Calculated properties

Q: What does r2SCAN give for an In atom (neighbours O at 2.08, 2.18, 2.21, 2.28 and 2.31 Å; H at 2.02 Å; nearest metal Zn at 2.96 Å; 2.02 Å from the defect) at an O vacancy with one H 2.0 Å away (charge 0; as H on metal; the missing O was bonded to 2 In and 2 Zn; the metals nearest to the vacant site are In at 2.1 Å, In at 2.2 Å, Zn at 2.2 Å, Zn at 2.4 Å and Zn at 3.4 Å) in amorphous In-Ga-Zn oxide (In:Ga:Zn = 2:1:1) (remark: a learned potential made the glass; it may ionize in a larger cell; this form is never the stable one in HSE06)?
A: The s-channel spin population in the atom's projector augmented-wave sphere is 0.008 electrons, the p component of the local spin magnetization in the PAW sphere is 0.008 electrons and the n<sub>d</sub>↑ − n<sub>d</sub>↓ in the atom's PAW sphere is 0.002 electrons.

Q: What does PBEsol give for the band of the umbrella of CH3 bonded to N (mixed with the antisymmetric deformation of CH3 bonded to Si; 2 modes per cell) at the reacting site after the step SiMe3(NMe2) → SiMe3* + NMe2* on Cu(110) (clean) (in-plane cell area of 1.1 nm²) (remark: not checked against measurements; the product may have lower forms)?
A: The infrared band strength per cell for out-of-plane polarisation is 0.4 km/mol.

Q: What does rev-vdW-DF2 give for the reaction CH3OH* → CH3* + OH* on Rh(111) precovered with 1.3 hfac per nm² (1.57 nm² cell, hfac: hexafluoroacetylacetonate) (remark: this method missed its lab check on clean surfaces' barriers; the barrier may be too high, as the path starts above the reactants' lowest state)?
A: The activation energy from the adsorbed reactant is 2.16 eV, the reverse barrier referenced to the products adsorbed separately is 2.16 eV and the E<sub>TS</sub> − E(gas-phase reactant) is 1.00 eV.

Task: estimate the r2SCAN on HSE06 geometries result for the Be<sub>C</sub>–Be<sub>C</sub> complex in diamond (carbon) (charge +1, spin 1/2, about Cs symmetry, nucleus: C with 3 C at 1.50 to 1.57 Å and 1 Be at 1.60 Å, 4.06 Å from the atom with the most spin).
Answer: net unpaired spin inside the atomic Voronoi polyhedron 0.074 electrons

Task: estimate the PBEsol ΔSCF on r2SCAN+rVV10 geometries result for a surface Ti atom (bonded to 5 O, and to O of the adsorbate; 1.6 Å below the adsorbate-free surface's top heavy atom) beside intact adsorbed BuOH on hydroxylated anatase TiO<sub>2</sub>(001) slab with 4.7 terminally bound OH per nm² of surface (at a coverage of 0.78/nm²) (remark: the real surface's full reconstruction is left out; less sure for a transition metal in a compound).
Answer: Ti 2p3/2 binding energy shift relative to the substrate peak 0.05 eV

Task: estimate the optB86b-vdW on r2SCAN geometries result for the In<sub>Si</sub> defect in Ti<sub>3</sub>SiC<sub>2</sub> (titanium silicon carbide) (P6<sub>3</sub>/mmc, hexagonal) (remark: not checked against measurements).
Answer: In impurity formation energy, referenced to bulk In and bulk Si 0.97 eV

Q: What does CCSD(T)//ωB97X-D3(BJ) give for the gas-phase proton-transfer reaction NbF<sub>5</sub> + CH<sub>3</sub>CH<sub>2</sub>OH → Nb(CH<sub>3</sub>CH<sub>2</sub>O)F<sub>4</sub> + HF (remark: the same calculation in ωB97M-V missed its lab check on activation energies; the saddle lies below the separated products; its basis overbinds saddles with such heavy atoms, so the barrier is probably too low)?
A: The activation enthalpy at 298 K relative to the separated reactants on the singlet surface is -15.1 kJ/mol.

Task: estimate the r2SCAN result for a Ga atom (bonded to 4 O; 3.88 Å from the defect) at interstitial H (charge -1; as a hydroxyl; nearest metals Zn at 2.3 Å, Zn at 2.5 Å, Zn at 2.8 Å, Zn at 3.0 Å and Zn at 3.4 Å) in amorphous GaZnO_x (Ga/Zn = 1/5) (remark: not checked against measurements; a learned potential made the glass; metals trap two of the electrons, and in HSE06 such forms are almost never as stable as charge +1; includes a lasting rearrangement of the glass; without the cell's charged background, about 0.2 eV higher per unit of positive charge; with the core hole its sign may differ).
Answer: initial-state Ga 1s core-level binding energy shift relative to the Ga average in the defect-free film -0.13 eV and initial-state chemical shift of the Ga 1s XPS binding energy from the same atom's defect-free value -0.22 eV

Q: What does r2SCAN+rVV10 + transition-state theory with a kT/h prefactor give for a Si dangling bond (backed by one Ge, one O and one Si) near the interface of HfO2/SiO2 on Si0.75Ge0.25(001) strained to Si (0.6 Å into the Si0.75Ge0.25 from interface 1, the upper (001) face of Si0.75Ge0.25 against SiO2, total charge 0, reaction: Si-H + H2S → Si-SH + H2) (remark: one path at one site in one model; an end point may not be fully relaxed; the reactants have a lower arrangement; not checked against measurements)?
A: The log10 of the ZPE-corrected forward rate constant in s⁻¹ at 125 °C is -30.2 and the log10 of the ZPE-corrected forward rate constant in s⁻¹ at 400 °C is -12.3.

Q: What does RPBE give for P substituting for Ir at the coincidence interface of IrAl(110) with O-terminated α-quartz SiO2(0001) (one solute atom per 1.27 nm², matched at 10:6 surface cells, rotated by 0°, SiO2 strained by 1.4% and -0.6%) (remark: the same calculation in r2SCAN missed its lab check; an idealized interface, with no sites tried inside the SiO2; the partner has distorted; the fracture surfaces are metastable; a lower, rearranged form isn't counted; the conductor would break within itself first; the bare oxygen-rich face may have a lower form)?
A: The solute-induced change in the work of separation per solute atom in the Rice-Wang model, solute on the IrAl side after fracture (negative = embrittling) is 0.08 eV.

Task: estimate the RPBE ΔSCF on r2SCAN+rVV10 geometries result for a W atom (bonded to 6 Cl, and to Ir of the surface) of intact adsorbed WCl6 on bare Ir(111) (coverage 0.98 per nm²) (remark: its lab check passed, but had no case like this; its calibration, in a metal, may not carry over; at best metastable, as a reacted form is lower; less sure for a transition metal in a compound).
Answer: E<sub>B</sub>(W 4f7/2) (E<sub>F</sub> = 0, calibrated to one experimental line) 33.01 eV

Task: estimate the r2SCAN ΔSCF on r2SCAN+rVV10 geometries result for a C atom (in C2H5O; bonded to 2 H, O and C) of the adsorbed product of the step OH* + EtOH → OEt* + H2O on hydroxylated (010) face of beta-Ga<sub>2</sub>O<sub>3</sub> bearing 5.8 terminal and 5.8 bridging OH groups per square nanometer (at a coverage of 0.73/nm²) (remark: its lab check passed, but had no case like this; the product may have lower forms).
Answer: E<sub>B</sub>(C 1s) (adsorbate-free surface E<sub>vac</sub> = 0, calibrated to one experimental line) 290.92 eV

Q: What does DD-PBE0 on HSE06 geometries give for Ge on La's site in hexagonal La2O3 (P-3m1) (charge -2, spin 1/2, about C1 symmetry, nucleus: La with 7 O at 2.33 to 3.15 Å, 3.71 Å from the atom with the most spin) (remark: this charge is never the stable one; the isotropic part lacks core polarization)?
A: The isotropic HFCC for lanthanum-139 is 14.2 MHz and the ¹³⁹La dipolar hyperfine term A<sub>dip</sub> (A∥ = A<sub>iso</sub> + 2A_dip) is 3.84 MHz.

Task: estimate the r2SCAN with a full core hole result for an O atom (neighbours Zn at 1.90 Å (which has 4 O), Zn at 1.90 Å (4 O), Zn at 1.91 Å (4 O)) in amorphous GaZnO_x (Ga/Zn = 1/2) (pristine, quenched model 3, 1 eV broadening, energies calibrated against the measured ZnO peak) (remark: not checked against measurements; a learned potential made the glass).
Answer: X-ray absorption cross-section σ at O K-edge peak 1 of 3 0.84 Mb, σ<sub>peak</sub> (O K-edge, 2nd of 3 peaks) 0.89 Mb and O K-edge XANES intensity at the top of peak 3 of 3 (as a cross section) 0.50 Mb

Q: What does HSE06 give for the Sb<sub>In</sub> defect in InAl<sub>3</sub>P<sub>4</sub> (indium aluminum phosphide) (P-43m, cubic) (atomically ordered alloy) (remark: a charge may not be stable)?
A: The lowest stable charge state is -1 e.

Task: estimate the transition-state theory on r2SCAN+rVV10 result for an isolated Ni adatom on Al(111) under 1.5% biaxial compressive strain (remark: not checked against measurements; only a scale, as the barrier is under 3 kT).
Answer: Γ<sub>hop</sub> per path in the easiest direction at 25 °C 4.3e+11 s⁻¹, Γ<sub>hop</sub> per path in the easiest direction at 100 °C 6.3e+11 s⁻¹, Γ<sub>hop</sub> per path in the easiest direction at 250 °C 9.7e+11 s⁻¹ and Γ<sub>hop</sub> per path in the easiest direction at 400 °C 1.2e+12 s⁻¹